Calculated properties

[DFT-r2SCAN] MnC4N6 (space group Pnnm): d ln μ/d ln V of the magnetic moment μ = 0.00, K = 6.8 GPa
[DFT-r2SCAN] Y12Ni6Sn (space group Im-3, No. 204): d ln μ/d ln V of the magnetic moment μ = 3.57, K = 60.5 GPa
[DFT-r2SCAN] ThCr2Si2-type BaCo2As2: d ln μ/d ln V of the magnetic moment μ = 2.56, K = 70.4 GPa
[DFT-r2SCAN] Sc5CoRu4 (space group P4/mmm, No. 123): d ln μ/d ln V of the magnetic moment μ = 2.39, K = 137 GPa
[DFT-r2SCAN] GdTi6Sn4 (space group R-3m, No. 166): d ln μ/d ln V of the magnetic moment μ = 0.55, K = 99.9 GPa
[DFT-r2SCAN] La4Au (space group I4/m, No. 87): d ln μ/d ln V of the magnetic moment μ = 3.50, K = 27.4 GPa
[DFT-r2SCAN] Pr3Si2 (space group P4/mbm, No. 127) (remark: 4f moments left out): d ln μ/d ln V of the magnetic moment μ = 2.42, K = 63.9 GPa
[DFT-r2SCAN] CoIr2 (space group P-3m1, No. 164): d ln μ/d ln V of the magnetic moment μ = 1.29, K = 310 GPa
[DFT-r2SCAN] Sc4CoAg3 (space group P4/mmm): d ln μ/d ln V of the magnetic moment μ = 1.32, K = 90.7 GPa
[DFT-r2SCAN] Sc8SbTe3 (space group Pm, No. 6): d ln μ/d ln V of the magnetic moment μ = 2.25, K = 72.7 GPa
[DFT-r2SCAN] Y4Fe4Ga (space group C2/m, No. 12): d ln μ/d ln V of the magnetic moment μ = 0.91, K = 65.5 GPa
[DFT-r2SCAN] Ba6MgSi2 (space group Immm, No. 71): d ln μ/d ln V of the magnetic moment μ = 0.37, K = 13.9 GPa
[DFT-r2SCAN] CaY2 (space group I4/mmm, No. 139): d ln μ/d ln V of the magnetic moment μ = -0.26, K = 29.1 GPa
[r2SCAN+U] TiNb2O6 (space group C2, No. 5): d ln μ/d ln V of the magnetic moment μ = 4.30, K = 205 GPa
[r2SCAN+U] Ag3MnF8 (space group R-3): d ln μ/d ln V of the magnetic moment μ = -0.23, K = 65.0 GPa
[DFT-r2SCAN] Ti5IrPd4 (space group P4/mmm): d ln μ/d ln V of the magnetic moment μ = 1.05, K = 175 GPa
[r2SCAN+U] Ba3Fe2ScO8 (space group P2/c, No. 13): d ln μ/d ln V of the magnetic moment μ = 0.09, K = 87.8 GPa
[DFT-r2SCAN] La5Al2As (space group I4/mcm, No. 140): d ln μ/d ln V of the magnetic moment μ = 4.84, K = 48.9 GPa
[DFT-r2SCAN] Co4PdAl5 (space group P4/mmm, No. 123): d ln μ/d ln V of the magnetic moment μ = 2.86, K = 175 GPa
[DFT-r2SCAN] La2CoSi3 (space group P6/mmm, No. 191): d ln μ/d ln V of the magnetic moment μ = 6.29, K = 84.7 GPa
[DFT-r2SCAN] ScVAu4 (space group P4/mmm, No. 123): d ln μ/d ln V of the magnetic moment μ = 0.90, K = 135 GPa
[DFT-r2SCAN] Ce6Mg23C (space group Fm-3m, No. 225): d ln μ/d ln V of the magnetic moment μ = 0.73, K = 38.6 GPa
[DFT-r2SCAN] HfZrTiIr (space group Imm2): d ln μ/d ln V of the magnetic moment μ = 3.95, K = 142 GPa
[DFT-r2SCAN] Ti2VPtN (space group P4/mmm, No. 123): d ln μ/d ln V of the magnetic moment μ = 1.38, K = 217 GPa
[DFT-r2SCAN] Ta8Mn (space group I4/mmm, No. 139): d ln μ/d ln V of the magnetic moment μ = 3.34, K = 165 GPa
[DFT-r2SCAN] V4Cr5 (space group I4/mmm, No. 139): d ln μ/d ln V of the magnetic moment μ = 4.74, K = 104 GPa
[r2SCAN+rVV10] V2MoS6 (space group C2/m, No. 12): d ln μ/d ln V of the magnetic moment μ = 3.10, K = 38.8 GPa
[DFT-r2SCAN] V6MoMn (space group P4/mmm, No. 123): d ln μ/d ln V of the magnetic moment μ = 7.72, K = 148 GPa
[DFT-r2SCAN] Hf3Co2RhGa3 (space group P-62m, No. 189): d ln μ/d ln V of the magnetic moment μ = 3.03, K = 154 GPa
[r2SCAN+U] Mn3O4F2 (space group P-1, No. 2): d ln μ/d ln V of the magnetic moment μ = 0.34, K = 173 GPa
[DFT-r2SCAN] Ba8Pd2Ag (space group C2/m, No. 12): d ln μ/d ln V of the magnetic moment μ = 0.88, K = 13.2 GPa
[DFT-r2SCAN] Ca3Ni2Pd7 (space group R-3m, No. 166): d ln μ/d ln V of the magnetic moment μ = 1.54, K = 111 GPa